RPBE//rev-vdW-DF2 gives PCH3 on the (001) face of Al/Cu-terminated η2-CuAl in the b < c < a setting (remark: the same calculation in rev-vdW-DF2 missed its lab check) a formation energy relative to CH4(g), PH3(g) and H2(g) of -0.21 eV.

r2SCAN on HSE06 geometries gives a vanadium atom occupying a hafnium lattice site in hafnon (HfO4Si) (charge 0, spin 1/2, about D2d symmetry, nucleus: O with 1 Si at 1.63 Å and 2 Hf at 2.12 to 2.26 Å, 4.33 Å from the atom with the most spin, mean of 8 alike) a local spin population from Voronoi analysis of 0.000 electrons.

r2SCAN+rVV10 gives the reaction Zn-O + HCl → Zn-Cl + H-O of one molecule with one Zn-O bond in amorphous Zn2SiO4 (at one 3.36 Å bond picked for a low transition state, with the attacked Zn bonded to 3 O, and the leaving O to 1 Si and 2 Zn at angles of 64°, 113° and 139° to the bond, before the molecule comes) (remark: a learned potential made the glass) an atoms-in-molecules (AIM) charge on the Zn undergoing attack of 1.32 e and a leaving O Bader charge of -1.47 e.

harmonic transition-state theory on rev-vdW-DF2 gives the CH3CH2OH* → CH3CHOH* + H* step on an Ru(0001) slab with 1.9 chd per nm² already adsorbed (1.59 nm² cell, chd: 1,3-cyclohexadiene) (remark: this method missed its lab check on clean surfaces' barriers; any barrier to entering the layer is left out) a log10 γ (reaction probability per gas-phase collision with the surface, no blocking by the layer, 300 °C) of -3.8.

DFT-HSE06 predicts that the point defect Re(Ta) in N5Ta3 (Cmcm) (8f position, CN = 6 (N), average neighbour distance 2.09 Å) has a r_min(Re–N), charge state q = +2 of 1.73 Å, a Re displacement from the ideal lattice site, charge state +2 of 0.13 Å, a r_min(Re–N), charge state q = +1 of 1.73 Å, a Re displacement from the ideal lattice site, charge state +1 of 0.12 Å, a r_min(Re–N), charge state q = 0 of 1.92 Å and a Re displacement from the ideal lattice site, charge state 0 of 0.05 Å.

PBEsol on r2SCAN geometries gives W dissolved interstitially in a-SiCN:H with 39% H (charge state 0, averaged over the lowest-energy site in each cell) (remark: not checked against measurements; the glass is a bond-switching model; the glass settled further in some cells) a solution energy with respect to elemental bulk W of 3.18 eV and a solution energy (atomic W reference) of -5.96 eV.

r2SCAN on HSE06 geometries predicts that Sn on Ge's site next to interstitial H in diamond-cubic Ge (Fd-3m) (at the measured lattice, charge 0, spin 1/2, about C3v symmetry, nucleus: Ge with 4 Ge at 2.45 to 2.46 Å, 9.14 Å from the atom with the most spin, mean of 3 alike) (remark: this charge is never the stable one; sensitive to the k-mesh; the isotropic part lacks core polarization) has a ⁷³Ge isotropic HF parameter a of -3.40 MHz and an anisotropic ⁷³Ge hyperfine coupling constant b (A∥ = a + 2b) of -0.44 MHz.

RPBE gives Bi_5 cluster on the clean ZrN(100) surface (most stable cluster geometry obtained, surface reaction not included) (remark: the same calculation in r2SCAN+rVV10 missed its lab check; the flat form isn't level) an energy released per atom when isolated adatoms aggregate into the cluster (positive if exothermic) of 0.13 eV, a binding energy per atom relative to free atoms (positive = bound) of 2.32 eV and an E_frag (3 + 2 atoms, fragments adsorbed) of 0.22 eV.

DFT-r2SCAN predicts that an O atom (bonded to 4 Zn; 3.58 Å from the defect) at interstitial H (charge -1; as a hydroxyl; nearest metals Zn at 2.5 Å, Ga at 2.5 Å, Zn at 2.6 Å, Zn at 2.7 Å and Zn at 3.0 Å) in amorphous Ga-Zn oxide (Ga:Zn = 1:2) (remark: not checked against measurements; a learned potential made the glass; metals trap two of the electrons, and in HSE06 such forms are almost never as stable as charge +1; includes a lasting rearrangement of the glass; without the cell's charged background, about 0.2 eV higher per unit of positive charge; with the core hole its sign may differ) has an initial-state chemical shift of the O 1s binding energy from its mean in the defect-free film of -0.07 eV and an initial-state oxygen 1s core-electron binding energy minus that of the same atom without the defect of 0.52 eV.

r2SCAN+rVV10 predicts that RP-phase Ba4Hf3O10 (fully relaxed, space group I4/mmm, axes of the ideal Ruddlesden-Popper cell with a ≤ b) (remark: this method missed its lab check) has a soft-mode dielectric strength normalised to the sum over all polar phonons (E ∥ a) of 0.33 and a fractional soft-mode contribution to ε_ion along b of 0.33.

r2SCAN on HSE06 geometries predicts that the point defect Y(Ge) in hexagonal GeO2 (charge +1, spin 1, about C1 symmetry, nucleus: Y with 7 O at 2.01 to 2.87 Å, part of the defect, 3.27 Å from the atom with the most spin) (remark: a lower, rearranged state exists; the ground state is unsure) has a local spin population from Voronoi analysis of -0.010 electrons.

PBE0-D3(BJ)//ωB97X-D3(BJ) predicts that the gas-phase oxidative addition of CH4 to IrCl(CO)3 to form IrH(CH3)Cl(CO)3 (remark: the same calculation in ωB97M-V missed its lab check on activation energies) has an enthalpy barrier at 298 K with respect to the free reactants on the singlet potential energy surface of 138.1 kJ/mol.